DFT results

amorphous In-Ga-Zn oxide (In:Ga:Zn = 1:2:1), O atom (bonded to 2 In and 2 Ga; 2.67 Å from the defect) at interstitial H (charge -1; as a hydroxyl; nearest metals In at 2.6 Å, In at 2.6 Å, Ga at 2.7 Å, Ga at 2.8 Å and Ga at 3.0 Å); LAK on r²SCAN geometries (remark: such values missed their lab check; a learned potential made the glass; metals trap two of the electrons, and in HSE06 such forms are almost never as stable as charge +1; includes a lasting rearrangement of the glass); quadrupole coupling C_Q of ¹⁷O: -3.79 MHz
In-Zn-O in the amorphous phase (In:Zn at. ratio 1:2), O atom (bonded to 2 In and 2 Zn; 3.41 Å from the defect) at interstitial H (charge +1; as a hydroxyl; nearest metals Zn at 2.5 Å, Zn at 2.5 Å, Zn at 2.7 Å, Zn at 2.7 Å and In at 2.8 Å); LAK on r²SCAN geometries (remark: such values missed their lab check; a learned potential made the glass); quadrupole coupling C_Q of ¹⁷O: -3.28 MHz
amorphous multicomponent oxide with In, Ga and Zn cations in a mole ratio of 4:1:1, O atom (bonded to 3 In at 2.23 Å), melt-quench model no. 7, without defects; HSE06 on r²SCAN geometries (remark: such values missed their lab check; a learned potential made the glass); quadrupole coupling C_Q of ¹⁷O: 3.52 MHz
Ga-Zn-O in the amorphous phase (Ga:Zn at. ratio 1:1), O atom (bonded to 2 Ga and 1 Zn; 2.51 Å from the defect) at interstitial H (charge -1; as a hydroxyl; nearest metals Ga at 2.5 Å, Zn at 2.6 Å, Zn at 2.7 Å, Ga at 2.7 Å and Ga at 3.6 Å); LAK on r²SCAN geometries (remark: such values missed their lab check; a learned potential made the glass; metals trap two of the electrons; includes a lasting rearrangement of the glass); quadrupole coupling C_Q of ¹⁷O: 4.56 MHz
amorphous In-Ga-Zn oxide (In:Ga:Zn = 3:1:2), O atom (bonded to 2 In and 2 Zn; 3.06 Å from the defect) at an O vacancy (charge +2; the missing O was bonded to 2 In and 1 Zn; nearest metals Zn at 2.2 Å, In at 2.6 Å, In at 2.6 Å, Zn at 2.9 Å and In at 3.1 Å); LAK on r²SCAN geometries (remark: such values missed their lab check; a learned potential made the glass); quadrupole coupling C_Q of ¹⁷O: -2.10 MHz
Ga-Zn-O in the amorphous phase (Ga:Zn at. ratio 1:5), O atom (bonded to 1 Ga and 3 Zn; 3.74 Å from the defect) at interstitial H (charge -1; as a hydroxyl; nearest metals Zn at 2.4 Å, Zn at 2.5 Å, Zn at 2.5 Å, Zn at 2.6 Å and Ga at 2.8 Å); LAK on r²SCAN geometries (remark: such values missed their lab check; a learned potential made the glass; metals trap two of the electrons, and in HSE06 such forms are almost never as stable as charge +1; includes a lasting rearrangement of the glass); quadrupole coupling C_Q of ¹⁷O: -1.79 MHz
amorphous In-Ga-Zn oxide (In:Ga:Zn = 2:1:3), O atom (bonded to 4 Zn; 2.97 Å from the defect) at interstitial H (charge -1; as H on metal; nearest metals Zn at 1.7 Å, Zn at 1.7 Å, Zn at 2.5 Å, Zn at 2.7 Å and In at 3.0 Å); LAK on r²SCAN geometries (remark: such values missed their lab check; a learned potential made the glass; usually not the lowest form at this charge; includes a lasting rearrangement of the glass); quadrupole coupling C_Q of ¹⁷O: -2.67 MHz
amorphous multicomponent oxide with In, Ga and Zn cations in a mole ratio of 2:3:1, O atom (bonded to 1 In and 2 Ga; 2.78 Å from the defect) at interstitial H (charge +1; as a hydroxyl; nearest metals Ga at 2.4 Å, Ga at 2.5 Å, Ga at 2.6 Å, In at 2.8 Å and Zn at 2.8 Å); HSE06 on r²SCAN geometries (remark: such values missed their lab check; a learned potential made the glass); quadrupole coupling C_Q of ¹⁷O: 4.92 MHz
amorphous In-Ga oxide (In:Ga = 1:5), O atom (bonded to 2 In and 1 Ga; 2.91 Å from the defect) at interstitial H (charge -1; as H on metal; nearest metals In at 1.8 Å, In at 2.0 Å, Ga at 2.8 Å, Ga at 2.8 Å and In at 3.2 Å); r2SCAN (remark: such values missed their lab check; a learned potential made the glass; usually not the lowest form at this charge; includes a lasting rearrangement of the glass); quadrupole coupling C_Q of ¹⁷O: 5.28 MHz; field-gradient asymmetry η: 0.79
amorphous multicomponent oxide with In, Ga and Zn cations in a mole ratio of 1:3:2, O atom (bonded to 1 In, 1 Ga and 1 Zn; 1.80 Å from the defect) at interstitial H (charge +1; as a hydroxyl; nearest metals Zn at 2.3 Å, In at 2.6 Å, Ga at 2.8 Å, Zn at 2.9 Å and Ga at 2.9 Å); r2SCAN (remark: such values missed their lab check; a learned potential made the glass; includes a lasting rearrangement of the glass); quadrupole coupling C_Q of ¹⁷O: 3.78 MHz; field-gradient asymmetry η: 0.86
amorphous multicomponent oxide with In, Ga and Zn cations in a mole ratio of 3:1:1, O atom (bonded to 3 In; 2.65 Å from the defect) at an O vacancy with one H 2.7 Å away (charge -1; as H on metal; the missing O was bonded to 4 In; the metals nearest to the vacant site are In at 1.9 Å, In at 2.3 Å, In at 2.6 Å, In at 2.7 Å and In at 2.8 Å); LAK on r²SCAN geometries (remark: such values missed their lab check; a learned potential made the glass; it may ionize in a larger cell; metals trap two of the electrons, and in HSE06 such forms are almost never as stable as charge +1); quadrupole coupling C_Q of ¹⁷O: -5.36 MHz
In-Zn-O in the amorphous phase (In:Zn at. ratio 1:3), O atom (bonded to 2 In and 2 Zn; to 2 In and 1 Zn without the defect; 3.36 Å from the defect) at interstitial H (charge +1; as a hydroxyl; nearest metals Zn at 2.4 Å, Zn at 2.4 Å, Zn at 2.5 Å, Zn at 2.5 Å and In at 3.0 Å); LAK on r²SCAN geometries (remark: such values missed their lab check; a learned potential made the glass; includes a lasting rearrangement of the glass); quadrupole coupling C_Q of ¹⁷O: -3.34 MHz
In-Zn-O in the amorphous phase (In:Zn at. ratio 5:1), O atom (bonded to 4 In; 2.69 Å from the defect) at an O vacancy holding one H (charge +1; as H on metal; the missing O was bonded to 4 In; nearest metals In at 2.1 Å, In at 2.2 Å, In at 2.2 Å, In at 2.4 Å and In at 3.8 Å); r2SCAN (remark: such values missed their lab check; a learned potential made the glass; includes a lasting rearrangement of the glass); quadrupole coupling C_Q of ¹⁷O: -2.35 MHz; field-gradient asymmetry η: 0.55
amorphous multicomponent oxide with In, Ga and Zn cations in a mole ratio of 10:1:1, O atom (bonded to 4 In; 3.31 Å from the defect) at an O vacancy (charge 0; the missing O was bonded to 3 In and 1 Ga; nearest metals Ga at 1.7 Å, In at 1.9 Å, In at 2.4 Å, In at 2.9 Å and In at 3.5 Å); LAK on r²SCAN geometries (remark: such values missed their lab check; a learned potential made the glass); quadrupole coupling C_Q of ¹⁷O: 3.38 MHz
In-Ga-O in the amorphous phase (In:Ga at. ratio 1:2), O atom (bonded to 1 In and 2 Ga; 3.56 Å from the defect) at an O vacancy holding one H (charge +1; as H on metal; the missing O was bonded to 3 Ga; nearest metals Ga at 1.9 Å, Ga at 1.9 Å, Ga at 2.6 Å, In at 3.2 Å and Ga at 3.3 Å); HSE06 on r²SCAN geometries (remark: such values missed their lab check; a learned potential made the glass); quadrupole coupling C_Q of ¹⁷O: 6.68 MHz
amorphous multicomponent oxide with In, Ga and Zn cations in a mole ratio of 1:1:4, O atom (bonded to 1 Ga and 2 Zn; 3.04 Å from the defect) at an O vacancy (charge +2; the missing O was bonded to 1 In and 2 Zn; nearest metals Zn at 1.9 Å, Zn at 2.2 Å, Zn at 2.6 Å, In at 3.0 Å and In at 3.4 Å); LAK on r²SCAN geometries (remark: such values missed their lab check; a learned potential made the glass); quadrupole coupling C_Q of ¹⁷O: 4.25 MHz
amorphous multicomponent oxide with In, Ga and Zn cations in a mole ratio of 2:1:2, O atom (bonded to 2 In and 2 Zn; 2.57 Å from the defect) at interstitial H (charge +1; as a hydroxyl; nearest metals Zn at 2.4 Å, In at 2.7 Å, In at 2.7 Å, In at 2.8 Å and Zn at 2.9 Å); LAK on r²SCAN geometries (remark: such values missed their lab check; a learned potential made the glass); quadrupole coupling C_Q of ¹⁷O: -2.41 MHz
amorphous multicomponent oxide with In, Ga and Zn cations in a mole ratio of 4:2:3, O atom (bonded to 1 In, 1 Ga and 1 Zn; 3.17 Å from the defect) at an O vacancy (charge +2; the missing O was bonded to 1 In, 1 Ga and 1 Zn; nearest metals In at 2.3 Å, Zn at 2.7 Å, Zn at 2.7 Å, Ga at 3.2 Å and Ga at 3.4 Å); LAK on r²SCAN geometries (remark: such values missed their lab check; a learned potential made the glass; includes a lasting rearrangement of the glass); quadrupole coupling C_Q of ¹⁷O: 4.08 MHz
a-Ga2O3, O atom (bonded to 3 Ga; 2.20 Å from the defect) at an O vacancy holding two H (charge 0; as two H on metals; the missing O was bonded to 3 Ga; nearest metals Ga at 1.6 Å, Ga at 2.0 Å, Ga at 2.1 Å, Ga at 3.0 Å and Ga at 3.6 Å); r2SCAN (remark: such values missed their lab check; a learned potential made the glass); quadrupole coupling C_Q of ¹⁷O: 6.08 MHz; field-gradient asymmetry η: 0.08
amorphous In2O3, O atom (bonded to 4 In; 3.94 Å from the defect) at an O vacancy holding one H (charge +1; as H on metal; the missing O was bonded to 4 In; nearest metals In at 2.0 Å, In at 2.4 Å, In at 2.5 Å, In at 2.6 Å and In at 3.4 Å); r2SCAN (remark: such values missed their lab check; a learned potential made the glass); quadrupole coupling C_Q of ¹⁷O: -1.73 MHz; field-gradient asymmetry η: 0.82
amorphous In-Ga-Zn oxide (In:Ga:Zn = 5:1:6), O atom (bonded to 2 In and 1 Zn at 1.90 to 2.14 Å), defect-free, quenched sample 5; HSE06 on r²SCAN geometries (remark: such values missed their lab check; a learned potential made the glass); quadrupole coupling C_Q of ¹⁷O: 2.88 MHz
amorphous In-Ga-Zn oxide (In:Ga:Zn = 3:2:1), O atom (bonded to 1 In and 2 Ga; 3.11 Å from the defect) at an O vacancy (charge 0; the missing O was bonded to 1 In and 2 Ga; nearest metals Ga at 1.5 Å, Ga at 1.7 Å, In at 2.7 Å, Ga at 3.3 Å and Zn at 3.6 Å); LAK on r²SCAN geometries (remark: such values missed their lab check; a learned potential made the glass; the sign means little, as η is near 1); quadrupole coupling C_Q of ¹⁷O: 4.12 MHz
In-Ga-O in the amorphous phase (In:Ga at. ratio 2:1), O atom (bonded to 2 In and 1 Ga; 2.75 Å from the defect) at an O vacancy holding one H (charge -1; as H on metal; the missing O was bonded to 3 In and 1 Ga; nearest metals In at 1.9 Å, Ga at 2.1 Å, In at 2.1 Å, In at 2.6 Å and In at 3.3 Å); HSE06 on r²SCAN geometries (remark: such values missed their lab check; a learned potential made the glass; the structure isn't a minimum in HSE06; it may ionize in a larger cell; metals trap two of the electrons, and in HSE06 such forms are almost never as stable as charge +1); quadrupole coupling C_Q of ¹⁷O: 4.42 MHz
amorphous InGaZnO4 of low density (5.24 g/cm³), O atom (bonded to 3 In and 1 Zn; 3.51 Å from the defect) at an O vacancy with one H 3.9 Å away (charge -1; as H on metal; the missing O was bonded to 2 In and 1 Ga; the metals nearest to the vacant site are In at 1.6 Å, In at 2.0 Å, In at 2.9 Å, In at 3.5 Å and Ga at 3.5 Å); LAK on r²SCAN geometries (remark: such values missed their lab check; a learned potential made the glass; metals trap two of the electrons, and in HSE06 such forms are almost never as stable as charge +1); quadrupole coupling C_Q of ¹⁷O: 1.78 MHz
Ga-Zn-O in the amorphous phase (Ga:Zn at. ratio 5:1), O atom (bonded to 3 Ga; 2.80 Å from the defect) at an O vacancy holding two H (charge +2; as one H on metal and a hydroxyl; the missing O was bonded to 3 Ga; nearest metals Ga at 1.8 Å, Ga at 1.8 Å, Ga at 2.5 Å, Ga at 3.3 Å and Ga at 3.4 Å); r2SCAN (remark: such values missed their lab check; a learned potential made the glass); quadrupole coupling C_Q of ¹⁷O: 6.09 MHz; field-gradient asymmetry η: 0.30
amorphous In-Zn oxide (In:Zn = 1:5), O atom (bonded to 1 In and 3 Zn; 3.03 Å from the defect) at an O vacancy (charge 0; the missing O was bonded to 2 In and 2 Zn; nearest metals In at 1.2 Å, Zn at 2.0 Å, In at 2.5 Å, Zn at 2.7 Å and Zn at 3.6 Å); HSE06 on r²SCAN geometries (remark: such values missed their lab check; a learned potential made the glass); quadrupole coupling C_Q of ¹⁷O: 2.12 MHz
Ga-Zn-O in the amorphous phase (Ga:Zn at. ratio 1:2), O atom (bonded to 2 Ga and 1 Zn; to 2 Ga and 2 Zn without the defect; 3.00 Å from the defect) at an O vacancy with one H 3.9 Å away (charge -1; as H on metal; the missing O was bonded to 1 Ga and 3 Zn; the metals nearest to the vacant site are Zn at 1.5 Å, Zn at 1.6 Å, Zn at 1.8 Å, Zn at 2.0 Å and Zn at 3.3 Å); r2SCAN (remark: such values missed their lab check; a learned potential made the glass; metals trap two of the electrons, and in HSE06 such forms are almost never as stable as charge +1); quadrupole coupling C_Q of ¹⁷O: 4.73 MHz; field-gradient asymmetry η: 0.40
amorphous multicomponent oxide with In, Ga and Zn cations in a mole ratio of 1:1:2, O atom (bonded to 3 In and 1 Zn; 3.10 Å from the defect) at an O vacancy (charge 0; the missing O was bonded to 2 In, 1 Ga and 1 Zn; nearest metals Ga at 1.6 Å, In at 1.9 Å, Zn at 2.3 Å, In at 2.7 Å and Ga at 3.0 Å); r2SCAN (remark: such values missed their lab check; a learned potential made the glass; includes a lasting rearrangement of the glass); quadrupole coupling C_Q of ¹⁷O: -3.02 MHz; field-gradient asymmetry η: 0.56
amorphous Ga-Zn oxide (Ga:Zn = 2:1), O atom (bonded to 3 Ga; 3.96 Å from the defect) at an O vacancy with one H 3.4 Å away (charge +1; as H on metal; the missing O was bonded to 2 Ga and 1 Zn; the metals nearest to the vacant site are Ga at 1.7 Å, Ga at 2.0 Å, Zn at 2.1 Å, Ga at 3.3 Å and Zn at 3.4 Å); r2SCAN (remark: such values missed their lab check; a learned potential made the glass); quadrupole coupling C_Q of ¹⁷O: 6.25 MHz; field-gradient asymmetry η: 0.21
amorphous multicomponent oxide with In, Ga and Zn cations in a mole ratio of 1:4:1, O atom (bonded to 2 Ga and 1 Zn at 1.82 to 1.96 Å), melt-quench model no. 7, without defects; r2SCAN (remark: such values missed their lab check; a learned potential made the glass); quadrupole coupling C_Q of ¹⁷O: -4.81 MHz; field-gradient asymmetry η: 0.74
amorphous In-Ga-Zn oxide (In:Ga:Zn = 1:3:6), O atom (bonded to 1 Ga and 2 Zn at 1.85 to 1.92 Å) (the lower in coupling of 2 such), defect-free, quenched sample 6; r2SCAN (remark: such values missed their lab check; a learned potential made the glass); quadrupole coupling C_Q of ¹⁷O: 5.36 MHz; field-gradient asymmetry η: 0.22
amorphous In-Zn oxide (In:Zn = 1:1), O atom (bonded to 2 In and 2 Zn at 1.98 to 2.23 Å), defect-free, quenched sample 5; r2SCAN (remark: such values missed their lab check; a learned potential made the glass); quadrupole coupling C_Q of ¹⁷O: -2.23 MHz; field-gradient asymmetry η: 0.48